[DFT-LDA] Pb5SnS6 in C2/m, (010) surface, 12.5 Å film (remark: doubtful: it includes the strain energy of another functional's geometry): surface energy = 0.48 J m⁻²
[HSE06 hybrid DFT] Mg2NbPd3 in P4/mmm, (101) surface, 11.3 Å film (remark: doubtful: it includes the strain energy of another functional's geometry): surface energy = 1.66 J m⁻²
[r2SCAN meta-GGA] (1 0 0)-oriented Ti2Mo3 surface in C2/m, no. 12, 6.3 Å thin film: surface energy = 2.50 J m⁻²
[PET-OMat-S (machine-learned potential)] (11-20)-oriented CoNiCuAl2 surface in P3m1, no. 156, 3.9 Å thin film: surface energy = 1.52 J m⁻²
[HSEsol] (0001)-oriented HoOF surface in R-3m, no. 166, 6.3 Å thin film (remark: doubtful: it includes the strain energy of another functional's geometry): surface energy = 1.18 J m⁻²
[DFT (PBEsol)] ZnHfN2 in I-42d, (110) surface, 9.9 Å film: surface energy = 1.77 J m⁻²
[r2SCAN meta-GGA] (1 0 0)-oriented Zn2Cr3O8 surface in C2/m, no. 12, 9.5 Å thin film: surface energy = 0.57 J m⁻²
[SevenNet-0 (machine-learned potential)] (11-20)-oriented LiBaBi surface in P63/mmc, no. 194, 9.9 Å thin film: surface energy = 0.48 J m⁻²
[HSE06 hybrid DFT] (10-10)-oriented Co2AuCuSn4 surface in P-3m1, no. 164, 7.0 Å thin film (remark: doubtful: it includes the strain energy of another functional's geometry): surface energy = 1.03 J m⁻²
[HSE06 hybrid DFT] (1 0 0)-oriented Bi2Te2Se surface in P21/m, no. 11, 12.3 Å thin film: surface energy = 0.09 J m⁻²
[DFT (PBEsol)] (10-10)-oriented SrPt2Ge surface in P63/mmc, no. 194, 11.3 Å thin film (remark: doubtful: the cell's symmetry or starting geometry may have kept it from a lower structure): surface energy = 1.44 J m⁻²
[r2SCAN meta-GGA] (11-20)-oriented MgZnIn surface in P-6m2, no. 187, 13.9 Å thin film: surface energy = 0.67 J m⁻²